| Crystal | Space group | Case | Theory | Remark | Result |
|---|---|---|---|---|---|
| Nb | Im-3m | interstitial O next to a vacancy of Nb | RPBE | not checked against measurements | formation energy relative to that of O's most stable site 1.88 eV |
| intermetallic Al₆Re | Cmcm, orthorhombic | oxygen–vacancy defect pair (Oᵢ–V_Re) | RPBE | not checked against measurements; probably only metastable against splitting into two defects | formation energy relative to that of O's most stable site (extreme Al-rich limit, where a native defect costs no energy) 0.28 eV; formation energy relative to that of O's most stable site (extreme Re-rich limit, where a native defect costs no energy) 2.81 eV; formation energy relative to that of O's most stable site (chemical potentials midway between their two extremes) 1.55 eV |